* Li$_2$ScTa intermetallic (space group Pmm2): LDA Fermi-surface average of v$_F$ 3.335 10⁵ m/s
* CuAl$_3$ intermetallic (space group Pm$\bar{3}$m): GGA-PBEsol (remark: doubtful) Fermi-surface average of v$_F$ 12.79 10⁵ m/s
* zirconium selenide ZrSe$_2$ (space group Fm$\bar{3}$m): RPBE Fermi-surface average of v$_F$ 3.206 10⁵ m/s
* L11 NiCu (space group R-3m): LAK Fermi-surface average of v$_F$ 4.855 10⁵ m/s, maximum local spin moment 0.680 μB
* GdIn intermetallic (space group Pm$\bar{3}$m): PBEsol+SOC Fermi-surface average of v$_F$ 2.307 10⁵ m/s, maximum local spin moment 6.886 μB
* Al$_2$CoNi intermetallic (space group P4/mmm): GGA-PBEsol (remark: doubtful) Fermi-surface average of v$_F$ 3.818 10⁵ m/s
* body-centered cubic Au: r²SCAN Fermi-surface average of v$_F$ 14.64 10⁵ m/s, elastic modulus C$_{11}$ 144.2 GPa, elastic modulus C$_{12}$ 154.0 GPa, elastic modulus C$_{44}$ 54.82 GPa
* bismuth silicide BiSi$_3$ (space group Im$\bar{3}$m): rSCAN (remark: doubtful) Fermi-surface average of v$_F$ 9.392 10⁵ m/s